Calculated properties

## bare α-Al2O3(0001), C atom (bonded to 3 H and Al, and to Al of the surface; one of 3 alike) of intact adsorbed AlMe3, coverage 0.73 per nm²
HSE06 ΔSCF on r²SCAN+rVV10 geometries results
remark: its lab check passed, but had no case like this; at best metastable, as a reacted form is lower
binding energy E_b of the carbon 1s level with respect to the vacuum level of the surface without adsorbates (calibrated to one measured line): 289.60 eV